compound; system; theory; remark; result
α-cristobalite SiO2(101) surface with 4.9 single silanol groups per nm²; "N atom (in NH; bonded to H, and to O of the surface; accepting an H bond from O) of reacted atomic N (turned into NH (with H from the slab, on O)), areal coverage of 0.61 per square nanometer"; PBEsol ΔSCF on r2SCAN+rVV10 geometries; "not checked against measurements; other products may be lower; less sure, as electrons probably drifted into a level that the hole pulls down; about the mean of a spin-split line"; nitrogen 1s core-electron binding energy shift (ΔCEBE) from N bonded to 3 H in gaseous NH3 1.23 eV
aminated monoclinic HfO2(001) (bridging NH2: 3.8 nm⁻², bridging OH: 3.8 nm⁻²); "N atom (bonded to 2 C and Hf; one of 3 alike) of intact adsorbed Hf(NMe2)4, areal coverage of 0.95 per square nanometer"; PBEsol ΔSCF on r2SCAN+rVV10 geometries; "not checked against measurements; the surface is metastable, as it has a lower form; at best metastable, as a reacted form is lower"; N 1s CLS vs. the N site with one Hf and 2 C as bonded neighbours in gas-phase TDMAHf -1.06 eV
clean W(110); N atom (bonded to 2 C and Si, and to W of the surface) of intact adsorbed SiMe3(NEt2), areal coverage of 0.88 per square nanometer; PBEsol ΔSCF on r2SCAN+rVV10 geometries; not checked against measurements; core-level N 1s binding-energy shift (relative to N bonded to 2 C and Si in gaseous SiMe3(NEt2), after adding the adsorbate-free surface's work function) 0.79 eV
aluminum nitride (AlN); Ca–vacancy complex (CaAl–VN), charge -2, atom: N with 3 Al at 1.82 to 1.84 Å and 1 Ca at 2.23 Å, 2.2 Å from the defect; r2SCAN ΔSCF; such values missed their lab check; "ΔBE(N 1s) vs. defect-free bulk -1.94 eV; N 1s BE shift due to initial-state effects, relative to the perfect lattice -1.84 eV; screening contribution to the N 1s binding-energy shift with respect to the pristine crystal -0.10 eV"
(0001) face of ruthenium with 25% of its hcp hollows filled by oxygen in a 2×2 superstructure; N atom (bonded to H and 2 C, and to Ru of the surface) of intact adsorbed HNEtMe, areal coverage of 0.99 per square nanometer; PBEsol ΔSCF on r2SCAN+rVV10 geometries; not checked against measurements; core-level N 1s binding-energy shift (relative to N bonded to H and 2 C in gaseous HNEtMe, after adding the adsorbate-free surface's work function) 0.23 eV